Crystal & Symmetry & Functional & Remark & Result \\
\hline
In$_3$CoSr$_2$ & P6$_3$/mmc, no. 194 & DFT (PBE) & - & total magnetic moment per atom 0.14 Bohr magnetons per atom \\
Zn$_2$CdSSe$_2$ & P3m1, no. 156 & DFT (PBEsol) & without LO-TO splitting & top zone-centre optical mode 310 1/cm \\